the gas-phase protolysis Cu(acac)2 + (CH3)2NNH2 → Cu(CH3N(CH3)NH)(acac) + Hacac, Hacac: acetylacetone (enol), acac: acetylacetonate by ωB97X-D3(BJ) -> Cu-N distance (new bond in the first product) 1.90 Å, Cu-N Mayer bond order (new bond in the first product) 0.66, Hirshfeld charge on the Cu in the first product 0.32 e, H-O distance (new bond in the second product) 1.01 Å, H-O Mayer bond order (new bond in the second product) 0.86